First-principles data

[PBE] R8 germanium [No. 148], Mn_Ge (site 1 of 2), 2.5% Mn-doped, under +2.4% (0001) epitaxial strain: density of states within about 0.4 eV of the Fermi level = 0.231 states/eV per atom, spin polarisation near the Fermi level = 5.86 %, net spin moment of the cell = 3.466 μB, largest spin moment on one atom = 3.378 μB
[PBEsol] ScZnAlO4 (11-20) [No. 160], 4.8 Å thick film: mean distance to the nearest neighbour = 1.870 Å, distance between the film's outermost nuclei = 3.425 Å, shortest distance between two atoms = 1.776 Å
[MACE-MPA-0 (machine-learned potential)] PtPdCo2Si3Ge [No. 6]: bulk modulus = 169 GPa
[PBEsol] In2PSb [No. 160]: density of states within about 0.2 eV of the Fermi level = 0.062 states/eV per atom
[LDA] rock-salt indium mononitride, neutral C_i, calculated in a cell of 32 atoms: density of states within about 0.4 eV of the Fermi level = 0.127 states/eV per atom
[LDA] K3ClI2 [No. 164], Te_I, substituted fraction x = 1/8: net spin moment of the cell = 1 μB, largest spin moment on one atom = 0.334 μB
[PBE+D3] BiSbTe3 [No. 10], sheet, 3-layer: ionization energy = 4.73 eV
[revPBE] NiAs-type chromium(II) telluride (10-10), 10.5 Å thick film: calculated band gap = 0.00 eV; vs lab value: bulk CrTe (B8_1 (NiAs type), P63/mmc): band gap 0 eV (metallic, no gap)
[MACE-MPA-0 (machine-learned potential)] CdHgZnTe3 [No. 44]: bulk modulus = 38 GPa
[PBEsol] lithium indate [No. 141]: volume = 10.8 Å³/atom
[r2SCAN] SnGeTe3Se, sheet: mean distance to the nearest neighbour = 2.763 Å, height between the outermost atoms = 3.577 Å, lattice constant a = 7.800 Å, lattice constant b = 13.64 Å, mean distance from Se to its 3 nearest neighbours = 2.678 Å, mean distance from Te to its 3 nearest neighbours = 2.873 Å
[mBJ] Sc2In3AlN6 [No. 6], neutral V_N (next to 2 Al, 3 In and 1 Sc), calculated in a cell of 24 atoms: calculated widest gap near the Fermi level = 1.361 eV, calculated gap between filled and empty levels = 0.000 eV
[PET-OMat-S+D3(BJ) (machine-learned potential)] SnSSe [No. 12], sheet, 1L: cleavage energy = 0.33 J/m2
[PBEsol] NbMo (010) [No. 65], 4.5 Å thick film: density of states within about 0.2 eV of the Fermi level = 1.283 states/eV per atom
[LDA] CrFeTe2 (010) [No. 44], 17.1 Å thick film: calculated band gap = 0.00 eV
[PBEsol] strontium nitride iodide (11-20) [No. 166], 4.0 Å thick film: electron affinity = 1.84 eV
[r2SCAN+D3(BJ)] Bi2Sb2SeTe5 [No. 8], neutral Se_Bi (site 2 of 2), calculated in a cell of 30 atoms: mean outward shift of the defect site's first shell of neighbours = -0.088 Å, largest shift of a host atom = 0.272 Å
[PBE] ZrO2 [P42/nmc], (101) surface, 5.9 Å film: electron affinity = 2.94 eV; vs lab value: ZrO2 (phase not stated): electron affinity 2.07 eV
[PBE] rutile germanium(IV) oxide (100) [No. 136], 8.9 Å thick film: calculated band gap = 2.22 eV; vs lab value: bulk GeO2 (rutile, P42/mnm): optical gap 5.35 eV (direct-allowed transition)
[PBEsol] PdFe [R-3m], (11-20) surface, 9.5 Å film: work function = 4.24 eV
[HSE06] MgCdSe2 [R3m], (11-20) surface, 8.5 Å film: calculated band gap = 2.95 eV
[PBE+D3] magnesium monoxide (001), 8.5 Å thick film: ionization energy = 5.25 eV; vs lab value: MgO (Fm-3m): ionisation energy 6.7 eV (MIES)
[rev-vdW-DF2] orthorhombic diantimony triselenide [No. 62], sheet, 1L: hole mass (harmonic mean over directions) = 0.611 m_e
[PBE] Ca2InN (001) [No. 63], 7.5 Å thick film: density of states at the Fermi level = 0.616 states/eV per atom